Computed values

Calculations on the first intermediate in the aqueous cleavage of the Si-O bond of Si(OH)3-OAl(OH)3⁻ (a cluster model of a silicate of Al) by H3PO4 (3 further explicit waters, etchant at 1 mol/L, associative path; at this point: adduct) with ωB97M-V/SMD//B3LYP-D4 yield a Si-O Wiberg bond order (bond to the leaving group) of 0.75, an intrinsic atomic orbital charge on the central Si of 1.86 e and an intrinsic atomic orbital charge on the leaving O of -1.08 e.
With r²SCAN+rVV10//rev-vdW-DF2, we obtain for the reaction CH3CH2OH* → CH3CH2O* + H* on Ru(0001) precovered with 1.9 (EtCp) per nm² (1.59 nm² cell) (remark: the same calculation in rev-vdW-DF2 missed its lab check on clean surfaces' barriers) an activation barrier from the adsorbed reactant of 0.70 eV and a reverse activation barrier from the separately adsorbed products of 1.49 eV.
With PBE0-D3(BJ)//ωB97X-D3(BJ), we obtain for the gas-phase dissociative ionization e⁻ + MeCHO → HCO⁺ + CH3 + 2 e⁻ (parent molecule: acetaldehyde) a thermochemical threshold energy at 0 K of 11.96 eV.
With PBEsol, we obtain for HfO2 (Pca2₁) ((101) film at -1% biaxial strain, uniform polarization reversal through the tetragonal structure) (remark: the same calculation in r2SCAN+rVV10 missed its lab check; real films switch at far lower fields) an intrinsic coercive field from the path's steepest slope (forward) of 17.5 MV/cm and an intrinsic coercive field from the path's steepest slope (backward) of 17.7 MV/cm.
With r2SCAN, we obtain for a Zn atom (with a share of the trapped electrons; neighbours O at 1.86, 1.87 and 1.95 Å; nearest metal Zn at 3.09 Å; 2.55 Å from the defect) at an O vacancy (charge 0; the missing O was bonded to 1 In and 3 Zn; nearest metals In at 1.3 Å, Zn at 1.7 Å, Zn at 2.4 Å, Zn at 2.6 Å and Zn at 3.5 Å) in amorphous indium-zinc oxide (1:2 In:Zn) (remark: such values missed their lab check; a learned potential made the glass) a quadrupole coupling C_Q of ⁶⁷Zn of 54.8 MHz and a field-gradient asymmetry η of 0.26.
Calculations on an O atom (neighbours Ga at 1.87 Å (which has 3 O), Zn at 1.98 Å (4 O), Zn at 2.01 Å (4 O), Zn at 2.11 Å (6 O); 2.68 Å from the defect) at an O vacancy (charge +1; the missing O was bonded to 1 In, 1 Ga and 1 Zn; nearest metals Ga at 1.7 Å, Zn at 2.1 Å, In at 2.2 Å, Zn at 2.8 Å and Zn at 3.0 Å) in amorphous InGaZnO4 with r2SCAN (remark: not checked against measurements; a learned potential made the glass; this form is never the stable one in HSE06) yield an isotropic ¹⁷O hyperfine coupling of -33.7 MHz, a principal ¹⁷O hyperfine value (smallest in size) of -23.7 MHz, a principal ¹⁷O hyperfine value (middle in size) of -23.9 MHz and a principal ¹⁷O hyperfine value (largest in size) of -53.4 MHz.
With r²SCAN ΔSCF on r²SCAN+rVV10 geometries, we obtain for a C atom (in a molecule with no bond to the surface; bonded to 2 H and 2 C) of intact adsorbed EtCOOH on amorphous SiO2 with 4.1 OH per nm² (coverage 0.69 per nm²) (remark: its lab check passed, but had no case like this; one small patch, and a learned potential made the glass; the surface is metastable, as it has a lower form) a core-level C 1s binding energy (from the vacuum level of the adsorbate-free surface, calibrated to one measured line) of 290.57 eV.
With RPBE//rev-vdW-DF2, we obtain for AlH(iPr-amd) adsorbed on Cu(111) (iPr-amd: N,N'-diisopropylacetamidinate) (remark: the same calculation in rev-vdW-DF2 missed its lab check) a formation energy (against Al(s), CH4(g), NH3(g) and H2(g)) of 7.35 eV.
With ωB97M-V//ωB97X-D3(BJ), we obtain for gaseous InMe2 (name: dimethylindium) (remark: not checked against measurements) a vertical ionization energy of 6.83 eV, an adiabatic ionization energy of 5.82 eV, a vertical electron affinity of 0.79 eV, an adiabatic electron affinity of 1.23 eV and an anion vertical detachment energy of 1.46 eV.
Calculations on the reaction [C3H7O]* + MoCl5 → Cl* + [C3H7O]MoCl4 at a full inhibitor layer of isopropanol (bound by iPrOH + OH* → C3H7O* + H2O; 3.6 per nm²), less one molecule per cell, on amorphous Al2O3 with 7.2 OH/nm² (1.11 nm² cell) with optB88-vdW//r²SCAN+rVV10 (remark: not checked against measurements; one patch of a glass that a learned potential made; the slab has a lower form) yield a reaction energy (from the separated reactants to the adsorbed products) of -1.56 eV and a reaction energy (from the separated reactants to the separated products) of -0.44 eV.
With TASK on r²SCAN geometries, we obtain for heavily Al-doped In2O3 (Ia-3) with 1.56% substitution on the In sublattice (4.8×10²⁰ cm⁻³) (periodic array of neutral dopants, site beside 6 O, at the undoped r2SCAN lattice, site symmetry -3, no spin-orbit coupling) (remark: not checked against measurements; another form is close in energy, and other methods may prefer it) a shift of the valence band edge on doping (aligned at the host's cores) of 0.012 eV, a spectral weight kept by the valence band edge of 97 %, a share of the valence band edge on Al of 0.0 %, a shift of the conduction band edge on doping (aligned at the host's cores) of 0.012 eV, a spectral weight kept by the conduction band edge of 100 % and a share of the conduction band edge on Al of 0.3 %.
With r²SCAN ΔSCF on r²SCAN+rVV10 geometries, we obtain for a surface N atom (bonded to H and 2 Si; donating an H bond to O; 0.3 Å below the adsorbate-free surface's top heavy atom) beside reacted acetylacetone (enol) (split into C5H7O2 (on N and Si) and H (on N)) on pristine β-Si3N4(0001) (coverage 0.67 per nm²) (remark: its lab check passed, but had no case like this; the surface is metastable, as it has a lower form; other products may be lower) a core-level N 1s binding energy (from the vacuum level of the adsorbate-free surface, calibrated to one measured line) of 403.11 eV, a core-level N 1s binding-energy shift (relative to the substrate's own line) of 0.48 eV, an initial-state part of the N 1s shift (relative to the substrate's own line) of -0.13 eV and a final-state (screening) part of the N 1s shift (relative to the substrate's own line) of 0.61 eV.